Calculated properties

Formula; Space group; Case; Functional; Remark; Result
coherently strained Al0.25Ga0.75N on GaN(0001); -; "Ga atom (bonded to 4 N at 1.91 to 1.96 Å; 3.7 Å from the defect's centre; 3.6 Å into the Al0.25Ga0.75N from the interface at the N face (000-1) of GaN) at interstitial H (charge -1; 0.3 Å into the Al0.25Ga0.75N from the interface at the N face (000-1) of GaN) in a stack"; PBEsol ΔSCF on HSE06 geometries; "atoms' shifts narrowly missed their lab check; one small model of the interface; the alloy is an ordered stand-in; includes this model's interface dipole"; "Ga 2p binding energy shift referenced to the average in the interior of defect-free GaN -0.36 eV; Ga 2p ΔBE (initial-state part, ref. mean BE inside GaN without the defect) -0.39 eV; Ga 2p core-level shift due to final-state screening, measured from the interior average of the GaN with the defect absent 0.03 eV"
pristine Au(111); -; band of the symmetric N-C stretch of CH3 bonded to N (one mode per cell) at the reacting site after the step SiMe3(NMe2) → SiMe3* + NMe2*, 1.2 nm² cell; rev-vdW-DF2; "not checked against measurements; the real surface's full reconstruction is left out; the product may have lower forms"; IIR per cell (E ⊥ surface) 13 km/mol
β-Si3N4(0001) surface with 6.0 NH2/nm² and 6.0 NH/nm²; -; "reaction N-Zr(NMe2)3* + NH3 → N-Zr(NH2)(NMe2)2* + HNMe2 (co-reactant's ligand exchange; following N-H* + Zr(NMe2)4 → N-Zr(NMe2)3* + HNMe2; the grafted Zr is bonded to one NH and one NH2 of the surface), 1.50 nm² cell"; transition-state theory on ωB97M-V//r2SCAN+rVV10 with a CCSD(T) cluster correction; r2SCAN+rVV10 missed its lab check on barriers; "lg(r/s⁻¹) per free surface site, gas → TS, 1 Torr, 100 °C -4.6; lg(r/s⁻¹) per free surface site, gas → TS, 1 Torr, 200 °C -3.4; lg(r/s⁻¹) per free surface site, gas → TS, 1 Torr, 300 °C -2.6; lg(r/s⁻¹) per free surface site, gas → TS, 1 Torr, 400 °C -2.0; log10 of the rate constant in s⁻¹ from the adsorbed state at 100 °C -1.3; log10 of the rate constant in s⁻¹ from the adsorbed state at 200 °C 1.4"
a single Zn adatom at a B step (with a triangular microfacet) of Ru(0001); -; -; r2SCAN+rVV10; "this method missed its lab check on barriers; the slab's magnetism may be an artefact"; energy barrier for hops parallel to the step, at its lower edge 0.373 eV
tetragonal PbTiO3; P4mm; Rh on Pb's site; DD-RSH-CAM; -; full width at half maximum of the emission band at 300 K for hole capture at charge -1 0.50 eV
reaction Ni(iPr-dad)2* → Ni(CH3CH(CH3)NCHCHNC(CH3)CH3)(iPr-dad)* + H* on Ni/Si-terminated NiSi(111) precovered with 1.3 N(CH3)2 per nm²; -; 1.54 nm² cell, iPr-dad: 1,4-diisopropyl-1,4-diazabutadiene; harmonic transition-state theory on RPBE//rev-vdW-DF2; "may be too fast, as any rise to the separated fragments isn't counted; the reactant is unbound in this method, so this means little"; "log10(k1/s⁻¹), forward step, T = 200 °C 4.0; log10(k1/s⁻¹), forward step, T = 300 °C 5.5; log10(k1/s⁻¹), forward step, T = 400 °C 6.7"
aqueous-phase reaction of H2O with SiH(SiH3)2-SiH3 (Si cluster model) that breaks the Si-Si bond; -; 6 further explicit waters, in pure water, associative path; LC-ωPBE-D3(BJ)/SMD//B3LYP-D4; "this method missed its lab check; in ωB97M-V/SMD it lies below a neighboring minimum, so is no barrier from that side"; Gibbs free energy of the first transition state (Si-O bond formation and 2 H transfers) relative to the separated reactants at 25 °C 105.0 kJ/mol
3C-carborundum; F-43m; Rh at the Si position, 3C polytype, charge 0, spin 1/2, about C3v symmetry, nucleus: Si with 4 C at 1.86 to 1.89 Å, 3.12 Å from the atom with the most spin, mean of 3 alike; hybrid DFT (HSE06); the isotropic part lacks core polarization; "²⁹Si a_iso -14.4 MHz; anisotropic ²⁹Si hyperfine constant b (A∥ = a + 2b) -1.35 MHz"
BAs (boron monoarsenide); F-43m; in compression along [110], other stresses relaxed; DFT (r2SCAN); -; "energy increase ΔE over the unstrained state at 12% compressive strain 255.0 meV per atom; energy increase ΔE over the unstrained state at 14% compressive strain 359.4 meV per atom; energy increase ΔE over the unstrained state at 16% compressive strain 483.1 meV per atom; energy increase ΔE over the unstrained state at 18% compressive strain 622.6 meV per atom; energy increase ΔE over the unstrained state at 18.5% compressive strain 660.6 meV per atom; energy increase ΔE over the unstrained state at 20% compressive strain 768.1 meV per atom"
single Al adatom at an W-substituted B-type step of Al(111), with every second edge atom replaced by W; -; -; RPBE; the added element's arrangement is assumed; ΔE(terrace → step foot) -1.136 eV
surface step Ir(CH2CH)(C2H4)(acac)* → Ir(CH2CH)(C2H4)* + acac* on the Ir(100) surface; -; acac: acetylacetonate; harmonic transition-state theory on r2SCAN+rVV10//rev-vdW-DF2; "the same calculation in rev-vdW-DF2 missed its lab check on barriers; the saddle has no imaginary mode on a rigid slab; the barrier may be too low, as DFT didn't follow the whole path"; "log10(k1/s⁻¹), forward step, T = 200 °C 4.4; log10(k1/s⁻¹), forward step, T = 300 °C 5.7; log10(k1/s⁻¹), forward step, T = 400 °C 6.7; 300 °C reverse rate constant per site at unit coverages, log10(k/s⁻¹) 2.1"
beta-Ga2O3; C2/m; Li on Ga's site next to a vacancy of O, charge +1, spin 1/2, on the Ga site with 4 O at a mean 1.84 Å and the O site with 3 Ga at a mean 1.91 Å, about C1 symmetry, nucleus: Ga with 4 O at 1.83 to 1.89 Å, 1.89 Å from the atom with the most spin; PBEsol on HSE06 geometries; the isotropic part lacks core polarization; "A_iso(⁶⁹Ga) -65.8 MHz; anisotropic part (A∥ − a_iso)/2 of the ⁶⁹Ga hyperfine interaction 1.44 MHz"
2H-MoTe2 (P63/mmc) with Br on 2.08% of the Te sites (5.4×10²⁰ cm⁻³); -; bulk layered crystal, periodic array of neutral dopants, at the undoped r2SCAN+rVV10 lattice, site symmetry m, no spin-orbit coupling; TASK on r2SCAN+rVV10 geometries; "not checked against measurements; another form is close in energy, and other methods may prefer it; other states lie between the host-like edges"; calculated minimum filled-to-empty band gap E_gap of the doped material across the Brillouin-zone sampling points 0.256 eV
homogeneous gas reaction in which Pt(CH2CHCH2)2 and AlH3 swap ligands to yield PtH(CH2CHCH2) and AlH2(CH2CHCH2); -; -; PW6B95-D3(BJ)//ωB97X-D3(BJ); "not checked against measurements; a lower saddle may exist"; enthalpy of the singlet transition state for step 1 of 2 relative to the separated reactants at 298 K -53.4 kJ/mol
amorphous GaZnO_x (Ga/Zn = 5/1); -; O atom (bonded to 3 Ga at 1.78 to 2.09 Å), defect-free, quenched sample 3; LAK on r2SCAN geometries; "such values missed their lab check; a learned potential made the glass"; ¹⁷O C_Q 5.54 MHz
single Ta adatom on bare CoSi2(111), ending in a Si-Co-Si trilayer; -; unreacted with the surface; RPBE; the same calculation in r2SCAN+rVV10 missed its lab check; binding energy relative to the free atom (positive = bound) 7.51 eV
m-hafnium(IV) oxide; -; complex formed by Lu at the Hf position and Zr at the Hf position, charge +1, spin 1, about C1 symmetry, nucleus: O with 2 Hf at 2.11 to 2.27 Å and 1 Lu at 2.25 Å, with the most spin; hybrid DFT (HSE06); -; "¹⁷O principal hyperfine coupling constant (smallest in magnitude) 34.4 MHz; oxygen-17 hyperfine interaction tensor eigenvalue with the middle absolute value 37.1 MHz; oxygen-17 hyperfine interaction tensor eigenvalue farthest from zero -141 MHz; core-polarization contribution to the ¹⁷O isotropic hyperfine coupling constant 51.0 MHz"
the transition state of the gas-phase oxidative addition Ir(EtCp)(CO) + SiH2Cl2 → IrH(SiHCl2)(EtCp)(CO); -; triplet path; ωB97X-D3(BJ); -; "interatomic distance R(Si-H) of the cleaving bond 2.18 angstrom; MBO(Si–H) for the breaking bond 0.24; bond-forming Ir···Si distance 2.30 angstrom; Ir–Si Mayer bond order (forming bond) 0.89; bond-forming Ir···H distance 1.65 angstrom; Ir–H Mayer bond order (forming bond) 0.69"
NiSi2 (nickel disilicide); Fm-3m; Ru at the Ni position; DFT (r2SCAN); -; "q_Bader(Ru) -1.40 e; local magnetic moment on Ru 0 Bohr magnetons; shortest ruthenium-silicon distance 2.40 angstrom"
α-cristobalite SiO2(101) with 4.9 single silanols per nm²; -; "band of the Si-O stretch of OH bonded to Si (mixed with the motion of the slab's own bonds; the lower in wavenumber of 2 such; one mode per cell) at the reacting site before the step O-HfCl3* + MeNH2 → O-HfCl2(NHMe)* + HCl (earlier: HfCl4 binds at O-H and loses Cl as HCl), 1.6 nm² cell"; DFT-PBEsol; -; mean length of the bonds involved in the stretch 1.643 angstrom
Mg at the Ir/TiN coincidence phase boundary with (111) planes facing each other and N-terminated TiN; -; one solute atom per 1.02 nm², matched at 16:13 surface cells, rotated by 13.9°, TiN strained by 0.8% and 0.8%; RPBE; "the same calculation in r2SCAN missed its lab check; an idealized interface, with no sites tried inside the TiN"; Δ(2γ_int) per solute atom in the Rice-Wang model, solute on the Ir fracture surface (negative = embrittling) -0.79 eV
gaseous La(OH)(OiPr)2; -; name: hydroxodiisopropoxolanthanum; r2SCAN-D4//ωB97X-D3(BJ); not checked against measurements; "IP_vert 8.16 eV; adiabatic ionisation potential (AIP) 7.88 eV; electron affinity (vertical) 0.40 eV; adiabatic electron affinity EA_ad 0.48 eV; anion vertical electron detachment energy (VEDE) 0.59 eV"
Na-doped rocksalt ZnO with 4.17% cation substitution and charge-compensating vacancies on 2.08% of the oxygen sites; -; stress-free, one quasi-random Zn46Na2O47 cell; DFT-PBEsol; not checked against measurements; cell length a 4.275 angstrom
a free-standing (01-11) film of 6 cation layers cut from hexagonal (P-3m1) La2O3; -; indexed on a 3.9 × 3.9 × 6.1 Å cell, 2×1 cell, with 1 × (3 O replaced by 2 N) on each face per 55 Å² cell; PBEsol on r2SCAN+rVV10 geometries; not checked against measurements; "surface energy σ (mean of both faces, relative to the crystal and free NH3 and H2O at 0 K) 2.66 J/m2; energy relative to the bulk hexagonal (P-3m1) phase and free NH3 and H2O at 0 K 758.2 meV per cation; ΔE_rxn for the bare film reacting with NH3 to release H2O, per 3 O exchanged for 2 N (negative = exothermic) 6.638 eV; magnitude of the vacuum-level step across the film 0.00 eV"